Within OFR2, CoVAs (space group No. 216) is found to have a largest atomic moment of 0.98 μB, a magnetisation of 0.28 T, a size of the spin polarisation at Fermi level of 100 % and a lead of parallel spins over the best other order of 48 meV per magnetic atom.